Simulation summary

Nb4CrOsB4 (P4/m) by PET-OMat-S (machine-learned potential) -> elastic constant C44 193.4 GPa, Poisson's ratio (Hill average) 0.256, longitudinal speed of sound in a polycrystal 7.102 km/s, transverse speed of sound in a polycrystal 4.067 km/s, elastic Debye temperature 590.3 K
WPt6Zn (P4/mmm) by SevenNet-0 (machine-learned potential) -> elastic constant C44 69.32 GPa, Poisson's ratio (Hill average) 0.391, longitudinal speed of sound in a polycrystal 3.841 km/s, transverse speed of sound in a polycrystal 1.625 km/s, elastic Debye temperature 219.1 K
Zn₂OS (No. 122) by PET-MAD-S 1.6 (machine-learned potential) -> elastic constant C44 61.35 GPa, Poisson's ratio (Hill average) 0.344, longitudinal speed of sound in a polycrystal 5.712 km/s, transverse speed of sound in a polycrystal 2.784 km/s, elastic Debye temperature 375.9 K
Ta₄CdC₂As (No. 187) by SevenNet-0 (machine-learned potential) -> elastic constant C44 47.87 GPa, Poisson's ratio (Hill average) 0.360, longitudinal speed of sound in a polycrystal 4.418 km/s, transverse speed of sound in a polycrystal 2.065 km/s, elastic Debye temperature 278.8 K
CsFeF₆ (No. 148) by r2SCAN -> elastic constant C44 1.53 GPa, largest spin moment on one atom 2.510 μB, Poisson's ratio (Hill average) 0.353, longitudinal speed of sound in a polycrystal 2.532 km/s, transverse speed of sound in a polycrystal 1.208 km/s, elastic Debye temperature 159.4 K
Mn5Ga2Al (I4/mmm) by PBEsol (remark: not the ground state) -> elastic constant C44 132.9 GPa, Poisson's ratio (Hill average) 0.311, longitudinal speed of sound in a polycrystal 5.973 km/s, transverse speed of sound in a polycrystal 3.127 km/s, elastic Debye temperature 452.7 K
ScTi₂B₆ (No. 191), on the lattice of ScV2B6 by SevenNet-l3i5 (machine-learned potential) -> elastic constant C44 220.9 GPa, Poisson's ratio (Hill average) 0.207, longitudinal speed of sound in a polycrystal 11.02 km/s, transverse speed of sound in a polycrystal 6.692 km/s, elastic Debye temperature 1081 K
Zn₇S₃Te₄ (No. 160) by Stillinger-Weber (force field) -> elastic constant C44 26.04 GPa, Poisson's ratio (Hill average) 0.336, longitudinal speed of sound in a polycrystal 5.188 km/s, transverse speed of sound in a polycrystal 2.581 km/s, elastic Debye temperature 296.1 K
TiMnCo₄ (No. 216) by PBEsol -> elastic constant C44 105.4 GPa, largest spin moment on one atom 3.322 μB, magnetocrystalline anisotropy (positive for an easy axis) 0.000 meV/atom, magnetocrystalline anisotropy per volume (positive for an easy axis) 0.000 MJ/m³, orbital moment of the most magnetic element 0.024 μB, Poisson's ratio (Hill average) 0.291
NbIr₂Al₅ (No. 139), on the lattice of NbNi2Al5 by MACE-MPA-0 (machine-learned potential) -> elastic constant C44 122.0 GPa, Poisson's ratio (Hill average) 0.294, longitudinal speed of sound in a polycrystal 6.595 km/s, transverse speed of sound in a polycrystal 3.560 km/s, elastic Debye temperature 492.8 K
LaAu₄Ga₃ (No. 123) by PET-OMAD-S (machine-learned potential) -> elastic constant C44 14.11 GPa, Poisson's ratio (Hill average) 0.409, longitudinal speed of sound in a polycrystal 3.181 km/s, transverse speed of sound in a polycrystal 1.247 km/s, elastic Debye temperature 156.1 K
Fe₆TlGe (No. 123) by PET-OMat-S (machine-learned potential) -> elastic constant C44 90.84 GPa, Poisson's ratio (Hill average) 0.307, longitudinal speed of sound in a polycrystal 4.431 km/s, transverse speed of sound in a polycrystal 2.339 km/s, elastic Debye temperature 330.2 K
RbKTiCl₆ (No. 82) by PET-OMAD-S+D3(BJ) (machine-learned potential) -> elastic constant C44 14.95 GPa, Poisson's ratio (Hill average) 0.279, longitudinal speed of sound in a polycrystal 3.511 km/s, transverse speed of sound in a polycrystal 1.945 km/s, elastic Debye temperature 222.8 K
U₂CoC₂ (No. 139) by MACE-MPA-0 (machine-learned potential) -> elastic constant C44 5.49 GPa, Poisson's ratio (Hill average) 0.420
MgPt₅Al₂ (No. 139) by PET-OMat-S (machine-learned potential) -> elastic constant C44 83.81 GPa, Poisson's ratio (Hill average) 0.315, longitudinal speed of sound in a polycrystal 4.351 km/s, transverse speed of sound in a polycrystal 2.263 km/s, elastic Debye temperature 304.9 K
Pb₄GeS₂Se₃ (No. 166) by PET-OMat-S (machine-learned potential) -> elastic constant C44 41.16 GPa, Poisson's ratio (Hill average) 0.269, longitudinal speed of sound in a polycrystal 3.357 km/s, transverse speed of sound in a polycrystal 1.887 km/s, elastic Debye temperature 207.5 K